First-principles data

RhAl (CsCl prototype), Σ5 (310)[001] symmetric tilt GB, Si on Rh site, substituting on the most compressed Rh site, one solute atom per 0.84 nm²
functional: r2SCAN
remark: not checked against measurements
segregation energy from a substitutional site in bulk RhAl (negative if bound): -0.57 eV